Calculated properties

With DFT-r2SCAN, we obtain for V3Co3Ga2 in Pn-3m, No. 224 a theoretical band gap of 0.00 eV.
With DFT-r2SCAN, we obtain for barium tritelluride in P-421m, No. 113 a shear modulus of 17 GPa and a Young's modulus of 42 GPa.